Calculated properties

The K interstitial in BiAl2P (I-42d, tetragonal) was studied in a hydrogen-like model (on r²SCAN+rVV10's band mass) (remark: a hydrogen-like estimate), where its donor energy level below the bottom of the conduction band equals 0.03 eV and its deepest defect level measured from the nearest band edge equals 0.03 eV. Ta on Mg's site in Mg3CdS4 (P-43m) was studied in r²SCAN, against HSE06's band edges, where its donor energy level below the bottom of the conduction band equals 0.19 eV, its defect acceptor level above the valence band edge equals 3.77 eV and its deepest defect level measured from the nearest band edge equals 1.86 eV.